Computed values

HSE06 hybrid DFT predicts that BeIn2SnAs2P2 (C2) (3 GPa) has a computed band gap of 1.4 eV.

GGA-PBEsol gives Ti8CO (Fm-3m) a ΔEf of -0.8 eV per atom.

GGA-PBEsol predicts that In2AsBi (I-42d) has a C44 of 26.33 GPa, a Voigt-Reuss-Hill Poisson ratio ν_VRH of 0.308, an aggregate compressional wave velocity VP of 3.285 km s⁻¹, a S-wave velocity of the polycrystalline material of 1.732 km s⁻¹ and a θD from elastic constants of 180.3 K.

MS1 predicts that Ag2SrI4 (C2/m) has a ΔEf of -1.0 eV per atom.